DFT results

a-InGaZnO₄ obtained at a quenching rate of 3 K ps⁻¹, O atom (bonded to 1 In and 2 Zn; 3.78 Å from the defect) at interstitial H (charge -1; as a hydroxyl; nearest metals Ga at 2.4 Å, In at 2.7 Å, Ga at 2.7 Å, In at 2.9 Å and Ga at 3.2 Å) by HSE06 on r²SCAN geometries (remark: such values missed their lab check; a learned potential made the glass; it may ionize in a larger cell; metals trap two of the electrons, and in HSE06 such forms are almost never as stable as charge +1) => ¹⁷O QCC (C_Q) 4.90 MHz